Compound & Symmetry & System & Functional & Remark & Vacuum work function [eV] \\
\hline
MnCr$_2$ & P$\bar{3}$m1, no. 164 & (10$\bar{1}$0) face, 10.2 Å thick film & r2SCAN & - & 4.28 \\
BiFr$_2$F$_6$ & - & film with its surfaces parallel to the (10$\bar{1}$1) planes, roughly 8 angstroms thick, using the ordered phase's crystallographic axes, outermost fluorine atoms replaced by bromine & r2SCAN & doubtful & 6.57 \\
Ag$_2$Ba & P6/mmm, no. 191 & (11$\bar{2}$0) face, 9.6 Å thick film & r2SCAN & - & 2.88 \\
B2 ScIr & Pm-3m & (110) surface, 9.0 Å film & r2SCAN & doubtful & 4.27 \\
CoAlGe & P4/nmm & (100) surface, 11.7 Å film & PBEsol & doubtful: the differences between the cells may be largely numerical noise or rounding & 4.76 \\
NbS$_2$ & R3m, no. 160 & freestanding sheet, 4-layer & r2SCAN & - & 5.43 \\
InIr$_2$Nb$_2$ & P4/mbm, no. 127 & (100) face, 11.5 Å thick film & r2SCAN & - & 4.20 \\
Nb2VMo & F-43m & (110) surface, 6.7 Å film & HSE06 & - & 4.72 \\
InZnHf$_2$ & P4/mmm, no. 123 & (110) face, 6.4 Å thick film & HISS & - & 3.92 \\
Mn$_2$YSi$_2$ & I4/mmm, no. 139 & (100) face, 7.7 Å thick film & HSE06 & doubtful & 4.14 \\
Cr3Fe & R-3m & (0001) surface, 4.0 Å film & PBEsol & - & 4.11 \\
FePd2Au & P4/mmm & (110) surface, 7.8 Å film & rMS-RPBEl & - & 4.72 \\
Ru5Ir6Co & Immm & (001) surface, 17.0 Å film & r²SCAN+rVV10 & - & 5.30 \\
MoTa$_3$ & Fm$\bar{3}$m, no. 225 & (110) face, 4.6 Å thick film & PBEsol & - & 4.63 \\
Ga$_6$ScY$_2$ & P6/mmm, no. 191 & (10$\bar{1}$0) face, 12.7 Å thick film & HISS & - & 4.23 \\
NiHf$_6$Se$_2$ & P$\bar{6}$2m, no. 189 & (10$\bar{1}$0) face, 19.0 Å thick film & HSE06 & - & 3.85 \\